DFT results

With optB86b-vdW, we obtain for CrTiHfSi2 (space group Cmmm) (remark: doubtful: it includes the strain energy of another functional's geometry) an alloy formation enthalpy from the P4/mbm parent compounds Hf2CrSi2 and Ti2CrSi2 of 10.05 meV per atom.